TaSc₈SbS₄ (Amm2) by PET-MAD-S 1.6 (machine-learned potential) (remark: doubtful: the cell and its end members may not have kept one structure) -> energy of mixing from Sc4SbS2 and Sc4TaS2 in the Cmcm structure -29.59 meV/atom